Computed values

Crystal; Symmetry; Method; net magnetic moment μ [μB per atom]
Hf4Al3; P6/mmm; r²SCAN; 0.00